RPBE run on Al-substituting Si at the [001] symmetric tilt Σ5 (310) grain boundary in CsCl-type RhAl, Γ = 1/0.84 atoms/nm² (remark: not checked against measurements) finished: segregation energy from a substitutional site in bulk RhAl (negative if bound) (most stable site) = -0.51 eV